Simulation summary

1. the reaction CH2N* → CH2* + N* on Ru(10-15): rev-vdW-DF2 TS C···N distance (bond cleavage) 2.09 Å, abs(ν_imag) at the TS, rigid slab 374 1/cm, net adsorbate charge at the transition state from Bader analysis -1.07 e, change in forward activation energy on including zero-point energy -0.09 eV
2. the reaction CH3C(CH2)NC* → CH3C(CH2)N* + C* on Ni/Si-terminated NiSi(111): rev-vdW-DF2 (remark: the barrier may be far too high, as the path may not begin at the reactant's lowest pose) TS C···N distance (bond cleavage) 1.98 Å, abs(ν_imag) at the TS, rigid slab 235 1/cm, net adsorbate charge at the transition state from Bader analysis -2.67 e, change in forward activation energy on including zero-point energy -0.08 eV
3. CH2C(CH2)NCHC* → CH2C(CH2)N* + CHC* step on the Ni-terminated (100) facet of δ-Ni2Si, indexed with b < a < c: rev-vdW-DF2 TS C···N distance (bond cleavage) 1.98 Å, abs(ν_imag) at the TS, rigid slab 347 1/cm, net adsorbate charge at the transition state from Bader analysis -1.50 e, change in forward activation energy on including zero-point energy -0.10 eV
4. the reaction CNH* → NH* + C* on Si-terminated NiSi2(111): rev-vdW-DF2 (remark: the surface itself rearranges) TS C···N distance (bond cleavage) 2.11 Å, abs(ν_imag) at the TS, rigid slab 301 1/cm, net adsorbate charge at the transition state from Bader analysis -2.68 e, change in forward activation energy on including zero-point energy -0.04 eV